DFT results

intermetallic BaRh2Mg3 (P6/mmm) | PBEsol+DMFT | largest lasting moment of a d shell in the paramagnet 0.024 μB | largest instantaneous moment of a d shell 0.867 μB | mass enhancement of the quasiparticles 1.040
intermetallic TiIrRhIn (I-4m2) | PBEsol+DMFT | largest lasting moment of a d shell in the paramagnet 0.081 μB | largest instantaneous moment of a d shell 1.520 μB | mass enhancement of the quasiparticles 1.100
Mo2TaCN2 (Cm) | PBEsol+DMFT | largest lasting moment of a d shell in the paramagnet 0.099 μB | largest instantaneous moment of a d shell 1.680 μB | mass enhancement of the quasiparticles 1.085
vanadium platinum sulfide VPt2S6 (C2/m), constrained to the SnPt2S6 lattice | PBEsol+DMFT | largest lasting moment of a d shell in the paramagnet 1.180 μB | largest instantaneous moment of a d shell 1.957 μB | mass enhancement of the quasiparticles 2.076
intermetallic MnPt5 (P4/mmm) | PBEsol+DMFT (remark: not the ground state) | largest lasting moment of a d shell in the paramagnet 3.856 μB | largest instantaneous moment of a d shell 3.972 μB
SrRuO3 (I4/mcm), -1% biaxial strain in the (110) plane | PBEsol+DMFT | largest lasting moment of a d shell in the paramagnet 1.152 μB | largest instantaneous moment of a d shell 1.824 μB | mass enhancement of the quasiparticles 2.472
WC-type MoN (P-6m2) | PBEsol+DMFT | largest lasting moment of a d shell in the paramagnet 0.089 μB | largest instantaneous moment of a d shell 1.697 μB | mass enhancement of the quasiparticles 1.113
Mn3LiS4F2 (P-3m1), ε_[11-20] = -1%, uniaxial | PBEsol+DMFT | largest lasting moment of a d shell in the paramagnet 4.636 μB | largest instantaneous moment of a d shell 4.674 μB
intermetallic Rh5Ni (P4/mmm) | PBEsol+DMFT | largest lasting moment of a d shell in the paramagnet 0.229 μB | largest instantaneous moment of a d shell 1.328 μB | mass enhancement of the quasiparticles 1.351
MoPt2Au2 (P-3m1), -1% uniaxial strain along [1-100] | PBEsol+DMFT | largest lasting moment of a d shell in the paramagnet 0.193 μB | largest instantaneous moment of a d shell 1.780 μB | mass enhancement of the quasiparticles 1.067
strontium copper oxide SrCu2O3 (Pmmn), -1.5% strain along [001], no Poisson relaxation | PBEsol+DMFT | largest lasting moment of a d shell in the paramagnet 0.789 μB | largest instantaneous moment of a d shell 0.918 μB
NbCo2Cu (Fm-3m) | PBEsol+DMFT | largest lasting moment of a d shell in the paramagnet 0.136 μB | largest instantaneous moment of a d shell 1.732 μB | mass enhancement of the quasiparticles 1.392
Mn3N (P6322) | PBEsol+DMFT (remark: not the ground state) | largest lasting moment of a d shell in the paramagnet 3.117 μB | largest instantaneous moment of a d shell 3.407 μB
titanium nickel nitride Ti3NiN (Cmcm) | PBEsol+DMFT | largest lasting moment of a d shell in the paramagnet 0.126 μB | largest instantaneous moment of a d shell 1.591 μB | mass enhancement of the quasiparticles 1.227
ruthenium monosilicide (C2/m) | PBEsol+DMFT | largest lasting moment of a d shell in the paramagnet 0.160 μB | largest instantaneous moment of a d shell 1.490 μB | mass enhancement of the quasiparticles 1.193
magnesium copper oxide MgCuO2 (Cmme), ε_[010] = +1.5%, uniaxial | PBEsol+DMFT | largest lasting moment of a d shell in the paramagnet 0.877 μB | largest instantaneous moment of a d shell 0.942 μB
LaRh2Zn3 (P6/mmm) | PBEsol+DMFT | largest lasting moment of a d shell in the paramagnet 0.052 μB | largest instantaneous moment of a d shell 1.072 μB | mass enhancement of the quasiparticles 1.052
intermetallic AlRuGa (Cmcm) | PBEsol+DMFT | largest lasting moment of a d shell in the paramagnet 0.054 μB | largest instantaneous moment of a d shell 1.418 μB | mass enhancement of the quasiparticles 1.118
strontium manganese tin germanide Sr2Mn2SnGe (Imma) | PBEsol+DMFT (remark: not the ground state) | largest lasting moment of a d shell in the paramagnet 3.427 μB | largest instantaneous moment of a d shell 3.583 μB
intermetallic MnCoNiAl (F-43m) | PBEsol+DMFT | largest lasting moment of a d shell in the paramagnet 3.392 μB | largest instantaneous moment of a d shell 3.577 μB
Ni2CaSi2N (I4/mmm) | PBEsol+DMFT | largest lasting moment of a d shell in the paramagnet 0.047 μB | largest instantaneous moment of a d shell 0.969 μB | mass enhancement of the quasiparticles 1.119
rhombohedral NiLaO3 | PBEsol+DMFT | largest lasting moment of a d shell in the paramagnet 0.555 μB | largest instantaneous moment of a d shell 1.344 μB | mass enhancement of the quasiparticles 2.662
intermetallic HfRuIrAl (F-43m) | PBEsol+DMFT | largest lasting moment of a d shell in the paramagnet 0.017 μB | largest instantaneous moment of a d shell 1.405 μB
intermetallic PtNi4 (I4/m), ε_[110] = -1.5%, uniaxial | PBEsol+DMFT | largest lasting moment of a d shell in the paramagnet 0.330 μB | largest instantaneous moment of a d shell 1.051 μB | mass enhancement of the quasiparticles 2.060